Simulation summary

[GW (G0W0 from r²SCAN)] In2Ga2SSe3 (Pm), neutral Se-on-S antisite (next to 3 Ga), 32-atom cell: calculated largest Eg near the Fermi energy = 1.729 eV, calculated electronic gap between occupied and empty levels = 1.729 eV
[DFT-PBEsol] Pt4Ni3Al2 (C2/m), Au_{Pt} center (next to 4 Al, 4 Ni and 4 Pt), 1 in 16: density of electronic states g(E) within roughly 0.4 eV on either side of the Fermi level = 0.987 states/eV per atom
[r²SCAN+rVV10+SOC] Pd4AuZn5 (P4/mmm), (110) slab, 6.1 Å film: E_vac − EF = 4.65 eV
[PET-OMAD-S (machine-learned potential)] Y2Rh2Zn (C2/c), (010) slab, 10.6 Å film: surface energy γ = 1.40 J m-2